Relaxed structures from a DFT study of Mg on B's site in BN (F-43m)

They can include metastable forms, forms that only their symmetry keeps from distorting, and reference structures, such as a clean host or a free molecule. Many lattices were held, and may come from another functional. Learned potentials proposed many of the starting structures, and made any amorphous part.

A supercell with the defect (107 B, 1 Mg and 108 N atoms, net moment 1 μB), relaxed in HSE06:
216
Lattice="0 10.8294 0 -10.8294 0 0 0 0 10.8294" pbc="T T T"
Mg -10.822 0.007 0.008
B -3.611 -0.001 -0.001
B -1.808 5.415 0
B -3.622 7.207 0.002
B -0.001 7.219 -0.001
B -5.414 9.022 0
B -1.832 8.998 0.03
N -6.315 0.904 0.904
N -2.713 0.9 0.9
N -8.09 2.74 0.914
N -4.516 2.71 0.902
N -0.903 2.712 0.901
N -9.925 4.514 0.904
N -6.313 4.516 0.904
N -2.712 4.514 0.903
N -8.119 6.313 0.902
N -4.521 6.309 0.904
N -0.905 6.313 0.905
N -9.93 8.116 0.9
N -6.315 8.117 0.903
N -2.741 8.088 0.909
N -8.117 9.927 0.901
N -4.516 9.924 0.905
N -9.741 1.088 1.087
N -1.046 9.783 1.058
B -7.201 1.812 1.811
B -3.611 1.802 1.802
B -0.007 1.841 1.841
B -9.017 3.628 1.811
B -5.412 3.612 1.804
B -1.81 3.612 1.805
B -7.218 5.418 1.804
B -3.614 5.412 1.806
B -0.002 5.416 1.806
B -9.027 7.219 1.802
B -5.417 7.216 1.806
B -1.815 7.206 1.814
B -7.217 9.019 1.805
B -3.623 9.014 1.814
B -0.038 8.988 1.833
B -8.988 10.822 1.841
B -5.413 10.827 1.806
B -1.842 10.791 1.833
N -8.09 0.914 2.738
N -4.516 0.902 2.71
N -0.903 0.901 2.711
N -9.916 2.739 2.738
N -6.311 2.712 2.712
N -2.709 2.707 2.706
N -8.117 4.518 2.712
N -4.514 4.511 2.709
N -0.906 4.514 2.71
N -9.927 6.313 2.71
N -6.318 6.315 2.709
N -2.715 6.309 2.714
N -8.123 8.12 2.706
N -4.521 8.115 2.714
N -0.908 8.084 2.744
N -9.928 9.927 2.711
N -6.316 9.924 2.71
N -2.745 9.921 2.744
B -9.018 1.811 3.628
B -5.412 1.805 3.611
B -1.81 1.805 3.612
B -7.217 3.612 3.612
B -3.612 3.609 3.609
B -0.008 3.625 3.624
B -9.025 5.417 3.611
B -5.416 5.414 3.61
B -1.81 5.413 3.613
B -7.22 7.217 3.609
B -3.614 7.215 3.613
B -0.005 7.205 3.623
B -9.025 9.019 3.612
B -5.416 9.019 3.613
B -1.815 9.014 3.623
B -7.205 10.821 3.624
B -3.625 10.824 3.623
B -0.001 10.828 3.613
N -9.925 0.904 4.514
N -6.313 0.904 4.516
N -2.712 0.903 4.514
N -8.117 2.712 4.518
N -4.514 2.708 4.511
N -0.906 2.71 4.513
N -9.926 4.516 4.516
N -6.317 4.512 4.512
N -2.711 4.512 4.512
N -8.121 6.315 4.511
N -4.515 6.314 4.514
N -0.905 6.309 4.52
N -9.926 8.117 4.514
N -6.318 8.118 4.512
N -2.714 8.115 4.52
N -8.119 9.924 4.513
N -4.521 9.924 4.52
N -0.904 9.925 4.514
B -1.808 0 5.415
B -7.218 1.805 5.417
B -3.614 1.806 5.412
B -0.002 1.806 5.416
B -9.025 3.611 5.417
B -5.416 3.61 5.413
B -1.81 3.613 5.413
B -7.22 5.414 5.413
B -3.612 5.415 5.414
B -0.004 5.415 5.415
B -9.023 7.216 5.412
B -5.415 7.217 5.414
B -1.808 7.217 5.418
B -7.216 9.019 5.413
B -3.613 9.021 5.418
B 0 9.022 5.415
B -9.023 10.827 5.416
B -5.415 10.826 5.415
N -8.119 0.903 6.313
N -4.521 0.904 6.309
N -0.905 0.905 6.313
N -9.927 2.71 6.313
N -6.318 2.709 6.315
N -2.714 2.713 6.309
N -8.121 4.511 6.315
N -4.515 4.513 6.314
N -0.905 4.52 6.308
N -9.925 6.309 6.309
N -6.316 6.314 6.314
N -2.71 6.317 6.317
N -8.116 8.115 6.309
N -4.512 8.119 6.317
N -0.903 8.119 6.315
N -9.925 9.924 6.313
N -6.31 9.924 6.308
N -2.71 9.926 6.315
B -3.622 0.002 7.207
B -0.001 -0.001 7.219
B -9.027 1.802 7.219
B -5.417 1.806 7.215
B -1.815 1.814 7.206
B -7.22 3.609 7.217
B -3.614 3.613 7.215
B -0.005 3.624 7.205
B -9.023 5.412 7.215
B -5.415 5.415 7.217
B -1.808 5.418 7.217
B -10.827 7.207 7.207
B -7.216 7.215 7.215
B -3.609 7.22 7.22
B -9.016 9.015 7.206
B -5.411 9.021 7.217
B -1.803 9.026 7.222
B -7.206 10.824 7.205
N -9.929 0.9 8.117
N -6.315 0.903 8.117
N -2.74 0.909 8.089
N -8.123 2.707 8.12
N -4.52 2.714 8.115
N -0.908 2.744 8.085
N -9.926 4.514 8.117
N -6.318 4.512 8.118
N -2.714 4.52 8.115
N -8.116 6.309 8.115
N -4.512 6.317 8.119
N -0.903 6.315 8.119
N -9.92 8.089 8.089
N -6.309 8.116 8.115
N -2.706 8.123 8.123
N -8.085 9.921 8.085
N -4.514 9.926 8.119
N -0.899 9.931 8.12
B -5.414 0 9.022
B -1.831 0.03 8.999
B -7.217 1.805 9.019
B -3.623 1.814 9.014
B -0.037 1.834 8.988
B -9.024 3.612 9.019
B -5.416 3.614 9.019
B -1.815 3.623 9.014
B -7.216 5.413 9.019
B -3.613 5.418 9.021
B 0 5.415 9.022
B -9.016 7.206 9.014
B -5.411 7.217 9.021
B -1.803 7.221 9.026
B -10.799 8.999 8.999
B -7.207 9.014 9.014
B -3.608 9.026 9.026
B -8.996 10.792 8.988
N -1.046 1.059 9.784
N -9.771 9.784 9.784
N -8.117 0.902 9.927
N -4.516 0.905 9.924
N -9.928 2.712 9.927
N -6.315 2.711 9.924
N -2.745 2.744 9.921
N -8.119 4.514 9.924
N -4.521 4.52 9.924
N -0.904 4.514 9.925
N -9.925 6.313 9.924
N -6.309 6.309 9.924
N -2.71 6.315 9.926
N -8.085 8.084 9.921
N -4.514 8.119 9.926
N -0.899 8.12 9.931
N -6.316 9.925 9.925
N -2.71 9.93 9.931
B -7.216 -0.001 10.828
B -8.987 1.842 10.823
B -5.413 1.807 10.827
B -1.842 1.834 10.792
B -7.204 3.626 10.821
B -3.625 3.624 10.824
B -0.001 3.614 10.828
B -9.023 5.416 10.827
B -5.414 5.415 10.826
B -7.205 7.205 10.824
B -8.996 8.988 10.792
